Simulation summary

Calculations on SiCl4 adsorbed on Mo(110) with optB88-vdW//rev-vdW-DF2 (remark: the same calculation in rev-vdW-DF2 missed its lab check on binding energies) yield a harmonic Gibbs free energy of adsorption at 10 Pa and 200 °C of 0.48 eV, a harmonic Gibbs free energy of adsorption at 10 Pa and 300 °C of 0.71 eV and a harmonic Gibbs free energy of adsorption at 10 Pa and 400 °C of 0.94 eV.